Crystal  Space group  Method  Formation energy [eV/atom]
CuZr4S8  F-43m  r²SCAN  -1.66
Y₁₆Mg₃Ir₄Al  R3m  r²SCAN  -0.48
La₅Sb₂As₂  Cmce  r2SCAN+rVV10  -1.43
Gd3Mg3InGa2  P-62m  r²SCAN  -0.52
C₈H₁₂N₆O₇  P2₁  r2SCAN+rVV10  -0.34
Ra₂LuReO₆  Fm3̄m  r²SCAN  -2.85
PdPtBi₄  P2₁/c  r2SCAN+rVV10  -0.23
La₃PtGe  Pnma  r²SCAN  -0.93